Simulation summary

According to r²SCAN+rVV10, NH$_3$ precursor or reactant on an unpassivated monoclinic HfO$_2$($\bar{1}$11) surface (molecular adsorption, coverage 0.76 nm⁻²) has a net Bader charge of the adsorbate of 0.08 e and a shift in the local vacuum level above the surface upon adsorption of -0.60 eV.
At the binary-encounter-Bethe (BEB) theory on Hartree-Fock orbitals with an ωB97M-V threshold level, gaseous Zn(NHMe) (name: (methylamido)zinc) (remark: not checked against measurements; its ionization threshold is unsure) shows a Maxwellian electron-impact ionization rate coefficient at T$_e$ = 2 eV of 5.3e-16 m³/s, a Maxwellian electron-impact ionization rate coefficient at T$_e$ = 3 eV of 3.1e-15 m³/s, a Maxwellian electron-impact ionization rate coefficient at T$_e$ = 5 eV of 1.5e-14 m³/s and a Maxwellian electron-impact ionization rate coefficient at T$_e$ = 10 eV of 6.6e-14 m³/s.
According to ωB97M-V//r²SCAN+rVV10, the reaction O-H* + HfCl4 → O-HfCl3* + HCl at a full inhibitor layer of acetylacetone (enol) (bound by Hacac + OH* → C5H7O2* + H2O; 3.1 per nm²), less one molecule per cell, on amorphous Ta2O5 with 4.7 OH per nm² (1.27 nm² cell) (remark: not checked against measurements; one patch of a glass that a learned potential made; the slab has a lower form) has a reaction energy from the separated reactants to the adsorbed products of -1.88 eV and a ΔE$_{rxn}$ (separated reactants → separated products) of -1.58 eV.
According to r²SCAN+rVV10, one CO2 molecule in organosilicate glass (SiCOH) with CH2 as a quarter of its bridges (modelled as Si32C16O48H32) (at one cell's bottleneck, in a ring of 8 Si and 8 O atoms, centred 2.13 Å from the nearest atom of the undisturbed glass, closest contact O to H 2.10 Å, at the transition state) (remark: the glass is a bond-switching model) has a 7th highest harmonic vibrational wavenumber of the guest in the rigid glass of 90 cm-1 and a 8th highest harmonic vibrational wavenumber of the guest in the rigid glass of 80 cm-1.
At the r²SCAN+rVV10 level, nonstoichiometric wurtzite-type Zn₀.₆₇Mg₀.₃₃O in which 2.08% of the oxygen positions are left empty and uncompensated (σ = 0, single SQS configuration, Zn₃₂Mg₁₆O₄₇) shows a (Z*$_{11}$ + Z*$_{22}$)/2 of Zn, mean, with axis 3 along c of 1.98 e, a mean BEC of Zn along c of 2.04 e, a (Z*$_{11}$ + Z*$_{22}$)/2 of Mg, mean, with axis 3 along c of 1.90 e, a mean BEC of Mg along c of 1.98 e, a (Z*$_{11}$ + Z*$_{22}$)/2 of O, mean, with axis 3 along c of -2.00 e and a mean BEC of O along c of -2.06 e.
According to HSE06 on r²SCAN geometries, an excess K atom in non-crystalline MgAl$_2$O$_4$ (+1 charge state, Fermi level at the middle of the gap, averaged over supercells using the most stable site in each) (remark: not checked against measurements; a learned potential made the glass) has a solution energy referenced to the isolated K atom of -2.02 eV.
At the DFT-HSE06 level, Nb on Zr's site in monoclinic ZrO2 (space group P21/c) (in its lowest form at each charge) (remark: the supercell may bias an open shell's anisotropy; not checked against measurements) shows a change in defect formation energy at -1.5% volumetric strain under hydrostatic deformation, charge state 0 of -36 meV, a change in defect formation energy at +1.5% volumetric strain under hydrostatic deformation, charge state 0 of 41 meV, an E$_{form}$(ε$_{biax}$ = -2%) − E$_{form}$(ε$_{biax}$ = 0), (001) plane, q = 0 of -103 meV, an E$_{form}$(ε$_{biax}$ = +2%) − E$_{form}$(ε$_{biax}$ = 0), (001) plane, q = 0 of 78 meV, a change in defect formation energy at -1% strain under uniaxial stress along [100], charge state 0 of -12 meV and a change in defect formation energy at +1% strain under uniaxial stress along [100], charge state 0 of 12 meV.
According to PBE0-D3(BJ), gaseous PCl2I has a molecular dipole moment of 0.39 D, a highest occupied molecular orbital (HOMO) energy of -7.76 eV, a computed HOMO–LUMO gap of 5.45 eV, a zero point energy of 11.1 kJ mol⁻¹, a molar entropy under standard conditions of pressure, 298 K of 342 J/(mol K) and a harmonic wavenumber of the strongest infrared band of 505 cm-1.
According to r²SCAN+rVV10, one Xe atom in PSG with a cation fraction P/(P + Si) of 1/9 (model Si$_{32}$P$_4$O$_{74}$) (most stable site in a single supercell, center 2.72 Å from the nearest unperturbed host atom, shortest guest–host distance d(Xe–O) = 2.98 Å, static) (remark: the glass is a bond-switching model) has a Bader atomic charge Q(Xe) of 0.05 e, a max. glass-atom displacement of 0.34 Å and a distortion energy of the glass matrix of 0.22 eV.
According to DFT-r2SCAN, a B interstitial ($\mathrm{B_{i}}$) in paratellurite (TeO$_2$) (remark: this charge state isn't settled) has a nearest-neighbour B–O distance, charge state +3 of 1.36 Å, a nearest-neighbour B–O distance, charge state +1 of 1.40 Å, a nearest-neighbour B–O distance, charge state 0 of 1.37 Å and a nearest-neighbour B–O distance, charge state -2 of 1.35 Å.
At the RPBE level, Si impurity at the (10$\bar{1}$2) symmetric tilt boundary with [1$\bar{2}$10] tilt axis in hexagonal close-packed Ru (one impurity atom per 0.69 nm²) (remark: only its sign in r2SCAN was checked against measurements) shows a Rice-Wang change in cleavage work per impurity atom (negative when embrittling), impurity at its minimum-energy site on either cleaved surface of -0.48 eV.
According to scalar-relativistic ωB97M-V, the isolated neutral Be–Se diatomic system (CM-frame energies, classical scattering off the repulsive wall of the lowest electronic state found) (remark: not checked against measurements) has a momentum transfer cross-section σ$_{mt}$ at a collision energy of 100 eV of 2.05 Å², a momentum transfer cross-section σ$_{mt}$ at a collision energy of 300 eV of 1.06 Å², a momentum transfer cross-section σ$_{mt}$ at a collision energy of 1000 eV of 0.457 Å² and a momentum transfer cross-section σ$_{mt}$ at a collision energy of 3000 eV of 0.174 Å².